DFT results

| Crystal | Symmetry | Functional | Remark | Result |
|---|---|---|---|---|
| PaOCl | C2/m | r2SCAN+rVV10 | - | electron mass (along b) 1.2 m_e; electron mass (along a) 9.4 m_e |
| NaAu3ZrSe4 | P-43m | r2SCAN+rVV10 shifted to the HSE06 gap | - | refractive index at long wavelengths 2.82; electronic permittivity 7.97; refractive index at 589 nm 2.98; onset of direct absorption at 1 per μm 1.18 eV; calculated onset above band gap 0.23 eV; onset of direct absorption at 10 per μm 2.62 eV |
| Na2CrSb2S6 | C2/m | r2SCAN meta-GGA | - | magnetisation 0.10 T; spin polarisation at Fermi level 47 % |
| Eu2CdTl | Fm-3m | r2SCAN meta-GGA | - | electrons per atom (filled shells, Tl 6s) 1.3; band centre from the Fermi level (filled shells, Tl 6s) -6.72 eV; electrons per atom (filled shells, Tl 6p) 2.3; band centre from the Fermi level (filled shells, Tl 6p) -1.34 eV |
| LiH2C5O4 | P-1 | r2SCAN meta-GGA | - | distance to the next valence band 0.17 eV |
| HfTiNi4 | F-43m | r2SCAN meta-GGA | - | states at Fermi level with spin-orbit coupling 0.80 per eV per atom; cohesive energy with spin-orbit coupling 5.23 eV/atom |
| YZn3Sb3 | P6_3/mmc | r2SCAN+rVV10 | - | nearest neighbours (Zn–Sb) 2.54 Å; nearest neighbours (Y–Sb) 3.13 Å |
| TiV2C2 | Immm | r2SCAN meta-GGA | - | mean Bader basin volume (Ti) 10.2 Å³; mean Bader basin volume (V) 10.6 Å³; mean Bader basin volume (C) 12.0 Å³ |
| SrPb2NpO6 | R3 | r2SCAN meta-GGA | - | magnetisation 0.070 T |
| C14H20N2O2S | P21 | r2SCAN+rVV10 | - | hole mass (along b) 3.4 m_e; hole mass (at 6° from the normal to the bc plane) 6.5 m_e; hole mass (at 6° from c) 19 m_e |
| K2NaMoO4 | I-4 | r2SCAN+U | - | formation energy -1.97 eV/atom |
| RhPt | Pmmn | r2SCAN meta-GGA | - | mean interband ε2 from 800 to 2500 nm 74 |
| CoRu7 | P-6m2 | r2SCAN meta-GGA | - | net magnetic moment 0.00 μB/atom |
| Sc8Sb3PTe4 | R-3m | r2SCAN meta-GGA | - | electrons per atom (filled shells, P 3p) 4.1; band centre from the Fermi level (filled shells, P 3p) -3.61 eV; electrons per atom (filled shells, Te 5s) 1.7; band centre from the Fermi level (filled shells, Te 5s) -12.42 eV; electrons per atom (filled shells, Te 5p) 4.7; band centre from the Fermi level (filled shells, Te 5p) -4.04 eV |
| Rh2Ga | P6_3/mmc | r2SCAN meta-GGA | - | mean Bader basin volume (Rh) 15.3 Å³; mean Bader basin volume (Ga) 10.9 Å³ |
| Na3InBr4 | P2/c | r2SCAN+rVV10 | - | electrons per atom (filled shells, In 5s) 1.9; band centre from the valence band top (filled shells, In 5s) -2.31 eV; electrons per atom (filled shells, In 5p) 0.9; electrons per atom (filled shells, Br 4p) 5.6; band centre from the valence band top (filled shells, Br 4p) -2.48 eV |
| C14H14O4 | P-1 | r2SCAN+rVV10 | - | mean Bader charge (C) 0.21 e; mean Bader charge (H) 0.14 e; mean Bader charge (O) -1.20 e |
| In3ZrSe6 | P2_1/m | r2SCAN+rVV10 | - | field gradient Vzz (Zr) 4.11 ×10²¹ V/m²; field gradient's asymmetry (Zr) 0.26; quadrupole coupling size (Zr) 17.5 MHz; highest NQR line (Zr) 5.18 MHz |
| YBiTe3 | P2_1/m | r2SCAN+rVV10 | - | bulk modulus 28 GPa |
| Cs2HAsO4·2H2O | P21/c | r2SCAN meta-GGA | - | mean Bader basin volume (Cs) 35.8 Å³; mean Bader basin volume (H) 1.7 Å³; mean Bader basin volume (As) 8.3 Å³; mean Bader basin volume (O) 18.7 Å³ |
| BiMg2O2(AsO4) | Cmcm | GW (G0W0@r2SCAN) | - | calculated least direct gap 5.81 eV; quasiparticle weight at valence top 0.79; quasiparticle weight at conduction bottom 0.84; calculated band gap with spin-orbit coupling 5.41 eV; calculated least direct gap with spin-orbit coupling 5.41 eV |
| La3IrAu2 | C2/m | r2SCAN meta-GGA | - | permittivity at 633 nm (ε1) -17; permittivity at 633 nm (ε2) 13 |
| Ba2RuF8 | C2/m | r2SCAN meta-GGA | elastically unstable | density 4.43 g/cm³ |
| Cs3NaIrO6 | R-3c | r2SCAN meta-GGA | - | bulk over shear modulus 2.21; longitudinal sound speed 3.32 km/s; transverse sound speed 1.77 km/s; mean sound speed 1.97 km/s; Debye temperature 218 K; minimum lattice thermal conductivity 0.52 W/(m K) |